Computed values

Compound  Symmetry  Theory  Result
NaEuTi2O6  Pmn2_1  DFT (r2SCAN)  magnetic moment at the Eu site 5.99 μB
Rb3Ag2MnBr8  P-3m1  r²SCAN+U+rVV10  magnetic moment at the Ag site -0.09 μB; magnetic moment at the Mn site 4.29 μB
Sc5Ge2Te2  Cmce  DFT (r2SCAN)  magnetic moment at the Ge site -0.04 μB
CrPt2Au  P4/mmm  DFT (r2SCAN)  magnetic moment at the Cr site 3.37 μB; magnetic moment at the Pt site -0.08 μB; magnetic moment at the Au site 0.04 μB
Tl2USnSe4  P2/m  r²SCAN+rVV10  magnetic moment at the U site 2.02 μB
CeInSn2Br8  P2/m  r²SCAN+U  magnetic moment at the Ce site 1.01 μB
ScFeSi  I4/mmm  DFT (r2SCAN)  magnetic moment at the Sc site -0.20 μB; magnetic moment at the Fe site 2.59 μB; magnetic moment at the Si site -0.03 μB
CeSCl  Pbca  r²SCAN+rVV10  magnetic moment at the Ce site 0.99 μB
Sc2MnGa3  P6_3/mmc  DFT (r2SCAN)  magnetic moment at the Sc site -0.45 μB; magnetic moment at the Mn site 3.47 μB
Gd2RuAl3  P6_3/mmc  DFT (r2SCAN)  magnetic moment at the Gd site 7.23 μB; magnetic moment at the Ru site -0.21 μB
ScNpMoO6  P4_2nm  r²SCAN+U  magnetic moment at the Np site 1.42 μB; magnetic moment at the Mo site 1.61 μB
Na2SrUBr8  P2/m  r²SCAN+U  magnetic moment at the U site 1.96 μB
RbMnPuS3  Cmcm  r²SCAN+rVV10  magnetic moment at the Mn site 4.03 μB; magnetic moment at the Pu site -4.60 μB
Cs2BO3  P6_3/mmc  DFT (r2SCAN)  magnetic moment at the O site 0.22 μB
C11H10ClCuN3O2  P-1  r²SCAN+rVV10  magnetic moment at the Cu site 0.65 μB
CaTiVO5  C2/c  r²SCAN+U  magnetic moment at the Ti site 0.05 μB; magnetic moment at the V site 0.70 μB
Y2FeCoSi2  P-4m2  DFT (r2SCAN)  magnetic moment at the Fe site 1.32 μB; magnetic moment at the Co site -1.01 μB
RbCeBr3  Pnma  r²SCAN+U  magnetic moment at the Ce site 1.39 μB
ZrCrCo4  F-43m  DFT (r2SCAN)  magnetic moment at the Zr site -0.26 μB; magnetic moment at the Cr site 3.30 μB; magnetic moment at the Co site 1.83 μB
Eu2H3I  P-3m1  DFT (r2SCAN)  magnetic moment at the Eu site 6.67 μB
Co2Pt9Zn  P4/mmm  DFT (r2SCAN)  magnetic moment at the Co site 2.27 μB
Li4NiMn3(PO4)4  Pm  r²SCAN+U  magnetic moment at the Ni site -1.73 μB
CsPuCl4  P21/c  r²SCAN+rVV10  magnetic moment at the Pu site 4.68 μB
Y2MnGa6  Fm-3m  DFT (r2SCAN)  magnetic moment at the Mn site 2.97 μB; magnetic moment at the Ga site -0.04 μB
V3CoRh6  P21/m  DFT (r2SCAN)  magnetic moment at the Co site -1.96 μB
Rb2Sr2NpO6  C2/m  r²SCAN+U  magnetic moment at the Np site 1.07 μB
TaCo4Pd  F-43m  DFT (r2SCAN)  magnetic moment at the Ta site -0.44 μB; magnetic moment at the Co site 1.83 μB
LaAmN2  R-3m  DFT (r2SCAN)  magnetic moment at the La site 0.06 μB; magnetic moment at the Am site 5.54 μB; magnetic moment at the N site -0.25 μB
Ca4AmN5  I4/m  DFT (r2SCAN)  magnetic moment at the Am site 3.16 μB
BaSn2VF8  P-1  r²SCAN+U  magnetic moment at the V site 2.27 μB
Sc2MnCo2  Immm  DFT (r2SCAN)  magnetic moment at the Sc site -0.35 μB; magnetic moment at the Mn site 3.39 μB; magnetic moment at the Co site 1.09 μB
CsPuTe2  R-3m  r²SCAN+rVV10  magnetic moment at the Pu site 4.97 μB; magnetic moment at the Te site -0.08 μB